{"formula": "Ti₆NbBi", "sg": "Amm2, no. 38", "xc": "DFT-HSE06", "calculated band gap [eV]": 0.00}
{"formula": "layered LiMoO2", "sg": "R-3m", "case": "neutral Li vacancy, 28-atom cell", "xc": "PBEsol+DMFT", "largest lasting moment of a d shell in the paramagnet [μB]": 0.214, "largest instantaneous moment of a d shell [μB]": 1.623}
{"formula": "Ba₂CaIn₂Sb₄", "sg": "C2/m, no. 12", "xc": "DFT-r2SCAN", "formation energy [eV/atom]": -0.90}
{"formula": "TiCu₂Al", "sg": "Fm3̄m, no. 225", "case": "Nb at the Ti position, 1 in 8", "xc": "r2SCAN+SOC", "density of states within about 0.4 eV of the Fermi level [states/eV per atom]": 0.442}
{"formula": "Hf₃RuPd₂", "case": "(110) slab, about 9 Å thick, with Rh for the outermost Pd", "xc": "DFT-r2SCAN", "work function [eV]": 4.11}
{"formula": "Sc₄AlBiN₂", "sg": "Amm2, no. 38", "xc": "BEEF-vdW", "density of states within about 0.4 eV of the Fermi level [states/eV per atom]": 0.499}
{"formula": "Y₃ZrO", "sg": "Pm3̄m, no. 221", "case": "neutral O vacancy, 40-atom cell, from the pure elements", "xc": "DFT-PBEsol", "formation energy [eV]": 6.18}
{"formula": "MgY₂ZrO₆", "sg": "P2₁/c, no. 14", "case": "neutral O vacancy (site 2 of 3), 40-atom cell, from the pure elements", "xc": "r2SCAN+rVV10", "formation energy [eV]": 7.11}
{"formula": "U3Si", "sg": "I4/mcm", "xc": "DFT-HSE06", "density of states within about 0.2 eV of the Fermi level [states/eV per atom]": 1.019}
{"formula": "BaPo", "sg": "Fm-3m", "case": "(110) surface, 10.0 Å film", "xc": "DFT-r2SCAN", "ionization potential [eV]": 4.09}
{"formula": "Si₄C", "sg": "C2/m, no. 12", "xc": "SCAN", "density of states within about 0.4 eV of the Fermi level [states/eV per atom]": 0.113}
{"formula": "(112̄0)-oriented CsBiSTe surface", "sg": "R3m, no. 160", "case": "10.9 Å film", "xc": "HLE17", "ionization potential [eV]": 4.78}
{"formula": "InGaSn₂", "sg": "P4/mmm, no. 123", "xc": "DFT-r2SCAN", "remark": "doubtful: the k-mesh, or the interpolation on it, may be too coarse", "density of states within about 0.4 eV of the Fermi level [states/eV per atom]": 0.373}
{"formula": "(112̄0)-oriented HfZrSbAs surface", "sg": "P6̄m2, no. 187", "case": "3.9 Å film", "xc": "DFT-HSE06", "density of states within about 0.2 eV of the Fermi level [states/eV per atom]": 0.406}
{"formula": "CuNi₅Sb₂", "sg": "I4/mmm, no. 139", "xc": "DFT-r2SCAN", "volume [Å³/atom]": 12.8}
{"formula": "RhCu3Ga3", "sg": "P63/m", "case": "(0001) surface, 4.1 Å film", "xc": "DFT-PBEsol", "density of states within about 0.2 eV of the Fermi level [states/eV per atom]": 0.720}
{"formula": "GaScInN₃", "sg": "Cc, no. 9", "xc": "DFT (LDA)", "remark": "doubtful: it includes the strain energy of another functional's geometry", "formation energy [eV/atom]": -0.88}
{"formula": "K₂PtTe₂", "sg": "C2/m, no. 12", "case": "P at the Te position, 1 in 14", "xc": "r2SCAN+D3(BJ)-ATM", "calculated widest gap near the Fermi level [eV]": 0.734, "calculated gap between filled and empty levels [eV]": 0.734}
{"formula": "Cd₃HgZn₄S₈", "sg": "Pm, no. 6", "case": "neutral interstitial F, 32-atom cell", "xc": "DFT-r2SCAN", "largest shift of a host atom [Å]": 0.262}
{"formula": "La₂CoAg", "sg": "P2₁/m, no. 11", "xc": "DFT-HSE06", "remark": "doubtful: it includes the strain energy of another functional's geometry", "formation energy [eV/atom]": 0.00}
{"formula": "(1 1 0)-oriented Cu₂HgGeSe₂Te₂ surface", "sg": "Fmm2, no. 42", "case": "14.9 Å film", "xc": "HSE12", "remark": "doubtful", "electron affinity [eV]": 4.51}
{"formula": "(1 0 0)-oriented Np₂Pd₂In surface", "sg": "P4/mbm, no. 127", "case": "3.8 Å film", "xc": "DFT-PBEsol", "remark": "not the ground state", "surface energy [J/m2]": 1.48}
{"formula": "La₄AsPSe₂", "sg": "C2, no. 5", "xc": "DFT-HSE06", "remark": "doubtful: it includes the strain energy of another functional's geometry", "formation energy [eV/atom]": -2.07}
{"formula": "Mg9Si5", "sg": "P63/m", "case": "Ge substituting for Si (site 2 of 3), 1 in 10", "xc": "AM05", "density of states within about 0.4 eV of the Fermi level [states/eV per atom]": 0.131}
{"formula": "PdNi₇Ge₂Si₆", "sg": "Pm, no. 6", "case": "neutral Ge antisite on the Ni site (next to 2 Ni, 2 Pd and 6 Si), 32-atom cell, from the pure elements", "xc": "r2SCAN+rVV10", "formation energy [eV]": 3.20}
{"formula": "Sr₂ZrPbO₆", "sg": "R3, no. 146", "xc": "DFT-PBEsol", "volume [Å³/atom]": 14.2}
{"formula": "LaYBi2", "sg": "R-3m", "case": "(11-20) surface, 9.1 Å film", "xc": "DFT-HSE06", "remark": "doubtful: it includes the strain energy of another functional's geometry", "surface energy [J/m2]": 0.93}
{"formula": "Nb₂MoSe₂Te₄", "sg": "P3m1, no. 156", "case": "P at the Se position (site 1 of 2), 1 in 8", "xc": "DFT-HSE06", "remark": "doubtful: the cells may differ in a second way, such as a distortion that only some of them made, so their differences needn't come from the stated change", "density of states within about 0.4 eV of the Fermi level [states/eV per atom]": 0.476}
{"formula": "AgGaP2Se6", "sg": "P-31c", "case": "Ge substituting for Ga, 1 in 4", "xc": "r2SCAN+D3(BJ)", "substitution energy [eV]": 1.23}
{"formula": "paramontroseite VO2", "sg": "Pnma", "xc": "DFT-PBEsol", "density of states within about 0.4 eV of the Fermi level [states/eV per atom]": 0.512, "spin polarisation near the Fermi level [%]": 86.08, "largest spin moment on one atom [μB]": 0.840}
{"formula": "D019 WIr₃", "case": "Co at the Ir position, 1 in 18", "xc": "DFT-r2SCAN", "substitution energy [eV]": 0.69}
{"formula": "Sc₇Ge₂Te₂", "sg": "Imm2, no. 44", "xc": "PET-OMat-S (machine-learned potential)", "formation energy [eV/atom]": -0.82}